Calculated properties

When gaseous OsOF3⁻ (singlet, anion of: trifluorooxoosmium) is calculated with ωB97X-D3(BJ), the largest fluorine–osmium–oxygen bond angle is 180 °.